Task: estimate the DFT-r2SCAN result for Pb₂SnTiO₆ (space group P4mm, tetragonal) (+2% biaxial strain in the (001) plane, other dimensions held).
Answer: energy relative to the unstrained cell 10.81 meV/atom and mean in-plane stress, positive in tension 6.253 GPa

Q: What does DFT-PBEsol give for ordered Hf₀.₂₅Zr₀.₇₅O₂ (space group I-42m, tetragonal) (+1% uniaxial strain along [110])?
A: The energy relative to the unstrained cell is 0.761 meV/atom and the uniaxial stress, positive in tension is 2.301 GPa.

Task: estimate the EAM (force field) result for TaW₃Ag (space group Cm, monoclinic) (+2% uniaxial strain along [001]).
Answer: energy relative to the unstrained cell 6.031 meV/atom and uniaxial stress, positive in tension 5.582 GPa

Q: What does SevenNet-l3i5+D3(BJ) (machine-learned potential) give for scandium aluminate (space group R3c, rhombohedral) (-3.6% uniaxial strain along [0001], other dimensions held)?
A: The energy relative to the unstrained cell is 10.07 meV/atom and the uniaxial stress, positive in tension is -9.059 GPa.

Task: estimate the PET-OMAD-S (machine-learned potential) result for delta2-molybdenum mononitride (+1.5% biaxial strain in the (11-20) plane).
Answer: energy relative to the unstrained cell 8.841 meV/atom and mean in-plane stress, positive in tension 9.579 GPa

Task: estimate the MACE-MPA-0 (machine-learned potential) result for Nb2Co3Ag (space group R-3m) (-1.5% uniaxial strain along [1-100]).
Answer: energy relative to the unstrained cell 1.760 meV/atom and uniaxial stress, positive in tension -2.693 GPa

Q: What does PET-OMAD-S (machine-learned potential) give for ordered Hf₀.₅Zr₀.₅GeO₄ (space group P2, monoclinic) (+3.38% shear strain between [010] and [001])?
A: The energy relative to the unstrained cell is 1.792 meV/atom and the shear stress is 1.506 GPa.

Task: estimate the DFT-PBEsol result for a nanosheet of zirconium(IV) sulfide (+4.8% uniaxial strain in its plane, at right angles to a shortest lattice vector, other dimensions held).
Answer: energy relative to the unstrained cell 19.77 meV/atom and uniaxial stress, positive in tension 3.385 N/m